First-principles data

1. tetragonal Ge2N2O (I4/mmm, no. 139): LDA average DOS within approximately ±0.2 eV of the Fermi level 0.146 states/eV per atom
2. rhombohedral InGa4N4Sb (R3m, no. 160): vdW-DF3-opt2 (remark: doubtful) average DOS within approximately ±0.2 eV of the Fermi level 0.148 states/eV per atom
3. Fe2RuZn3 (P4/mmm), on the lattice of Fe2RuAl3: r2SCAN (remark: doubtful: it relaxed to a cell whose proportions differ from the given one's by over 8%) average DOS within approximately ±0.2 eV of the Fermi level 0.534 states/eV per atom, spin polarization near the Fermi level -54.25 %, largest local magnetic moment (spin contribution) 2.871 Bohr magnetons
4. orthorhombic ordered BaZn2Al0.5Ga0.5Ge (Amm2, no. 38), keeping the Ba2Zn4AlGaSn2 lattice: r2SCAN average DOS within approximately ±0.2 eV of the Fermi level 0.357 states/eV per atom
5. tetragonal GdIr2Ga2 (I4/mmm, no. 139): PBEsol+U average DOS within approximately ±0.2 eV of the Fermi level 0.478 states/eV per atom, spin polarization near the Fermi level -6.30 %, largest local magnetic moment (spin contribution) 6.925 Bohr magnetons
6. orthorhombic YLa2Al2 (Cmmm, no. 65): r²SCAN+SOC average DOS within approximately ±0.2 eV of the Fermi level 1.269 states/eV per atom
7. trigonal BaLaAl2Ge2 (P-3m1, no. 164): HSE06 average DOS within approximately ±0.2 eV of the Fermi level 0.397 states/eV per atom
8. Cu5Ga (Cmmm), +2% biaxial strain in the (001) plane: rVV10 average DOS within approximately ±0.2 eV of the Fermi level 0.326 states/eV per atom
9. Ti4Ru3Al (Pmmm): HSE12s+SOC average DOS within approximately ±0.2 eV of the Fermi level 0.349 states/eV per atom
10. tetragonal Ni2CuAl (P4/mmm, no. 123): WC average DOS within approximately ±0.2 eV of the Fermi level 0.265 states/eV per atom, average band velocity magnitude at EF 4.275 10⁵ m/s
11. tetragonal Ti2NbSi2 (P4/mbm, no. 127), ε_[110] = +1.5%, uniaxial: PBEsol average DOS within approximately ±0.2 eV of the Fermi level 0.464 states/eV per atom, strain energy Es 2.966 meV atom⁻¹, stress along the uniaxial loading direction (positive for tension) 4.108 GPa
12. orthorhombic IrCoGeSi (Pmn21, no. 31): optB86b-vdW average DOS within approximately ±0.2 eV of the Fermi level 0.756 states/eV per atom